Simulation summary

MnCu4Zn5 (P4/mmm) | rSCAN | calculated band gap: 0.0 eV
Li2ThBi2 (P-3m1), pressurized to 3 GPa | HSE06 | calculated band gap: 0.6 eV